First-principles data

r²SCAN+rVV10 gives Bi1 In2 Mn1 S6 [No. 11] a vibrational contribution to the entropy at 50 K of 47 J/(mol K), a vibrational contribution to the entropy at 100 K of 120 J/(mol K), a vibrational contribution to the entropy at 200 K of 244 J/(mol K), a vibrational contribution to the entropy at 298 K of 332 J/(mol K), a vibrational contribution to the entropy at 600 K of 499 J/(mol K) and a vibrational contribution to the entropy at 1000 K of 625 J/(mol K).
r²SCAN+U predicts that Am4 Mn3 Ni1 O12 [No. 2] has a Fermi-level spin polarization of 41 %.
r2SCAN predicts that Bi2 La5 Si2 [No. 64] has a Curie transition temperature of 142 K, a mean-field estimate of the ordering temperature of 233 K, a θCW of 233 K, a total magnon bandwidth W_mag of 101 meV, a spin-wave stiffness of 194 meV Å² and an exchange stiffness A of 0.63 pJ/m.
r²SCAN+rVV10 predicts that rhombohedral CuAlO2(01-12) with a cubic Y3Al5O12(110) overlayer has a work of separation of 1.31 J/m^2 and a dipole potential step across the interface of -0.59 eV.